the aqueous cleavage of the Si-N bond of Si(OH)3-N(SiH3)2 (a cluster model of silicon nitride) by water (helped by H3PO4) (3 further explicit waters, etchant at 1 mol/L, associative path) was studied in r2SCAN-D4/SMD//B3LYP-D4 (remark: this method missed its lab check; in ωB97M-V/SMD it lies below a neighboring minimum, so is no barrier from that side), where its Gibbs energy of the second transition state relative to the separated reactants (H transfer, 25 °C) equals 38.7 kJ/mol and its Gibbs energy of the third transition state relative to the separated reactants (Si-N breaks, 25 °C) equals 38.2 kJ/mol.